Computed values

Task: estimate the DFT (PBEsol) result for LaPdAuSn2 (P4/nmm).
Answer: energy of formation -0.79 eV per atom

Q: What does r2SCAN-L give for CdIn5Ga2As6Sb2 (P1) (close pair) (remark: doubtful: it includes the strain energy of another functional's geometry)?
A: The interaction energy of the pair (negative for attraction) is 0.061 eV.

Task: estimate the hybrid DFT (HSE06) result for monoclinic Co-Ga compound Co3Ga4 (C2/m).
Answer: calculated band gap 0.00 eV

Q: What does DFT (r2SCAN) give for orthorhombic Ir-Ni-Cu compound IrNi6Cu5 (Immm) (remark: doubtful)?
A: The volume is 11.2 Å³ per atom.

Q: What does HSE12 give for the (101) face of tetragonal zirconium copper arsenide (Zr4CuAs) (P4/mcc) (8.3 Å thick layer)?
A: The work function is 3.56 eV.

Q: What does DFT (r2SCAN) give for tetragonal strontium niobium oxide (Sr3Nb2O7) (I4/mmm)?
A: The density of states within about 0.4 eV of the Fermi level is 0.230 states/eV per atom.

Task: estimate the r2SCAN+D3(BJ)-ATM result for the (010) surface of BaVSn2F8 (P-1) (16.5 Å film).
Answer: ionization potential 3.13 eV

Task: estimate the DFT-LDA result for P substituting for Te (PTe) (site 1 of 2) in monoclinic Ag2Ga2STe3 (C2) (1/12 substitution) (remark: doubtful: the moment doesn't fit the electron count, so bands are partly filled on this k-mesh).
Answer: net spin moment of the cell 0.839 μB and largest spin moment on one atom 0.335 μB

Q: What does MVS give for orthorhombic yttrium nickel titanium germanide (Y2Ni3TiGe4) (C222)?
A: The density of states within about 0.4 eV of the Fermi level is 0.451 states/eV per atom.

Q: What does HSE12 give for tetragonal CsFI (I4/mmm)?
A: The mean electron mass is 0.98 electron masses.

Q: What does r2SCAN+rVV10 give for a neutral Ga vacancy (VGa) (5-fold site) in tetragonal Sr-Ni-Ga compound SrNiGa3 (I4mm) (25 atoms/cell)?
A: The density of states within about 0.4 eV of the Fermi level is 0.499 states/eV per atom.

Q: What does MACE-MPA-0 (machine-learned potential) give for Ti12Zn3Sn (Im-3m)?
A: The energy of formation is -0.15 eV per atom.